harmonic transition-state theory on rev-vdW-DF2 gives the reaction Co(acac)2* → Co(acac)* + acac* on Si-terminated CoSi2(111) precovered with 4.7 I per nm² (1.49 nm² cell, acac: acetylacetonate) (remark: this method missed its lab check on clean surfaces' barriers; getting through the layer probably has a higher barrier; may be too fast, as any rise to the separated fragments isn't counted) a log10 of the forward rate coefficient in s⁻¹ at 200 °C of 11.2, a log10 of the forward rate coefficient in s⁻¹ at 300 °C of 11.4, a log10 of the forward rate coefficient in s⁻¹ at 400 °C of 11.5 and a common logarithm of the reaction probability per surface collision from the gas phase at 300 °C, layer blocking not included of -0.2.